Computed values

Calculations on KMoF4 in Immm, no. 71 with r2SCAN meta-GGA yield a maximum phonon frequency ω_max at the Gamma point (no NAC) of 565 cm⁻¹.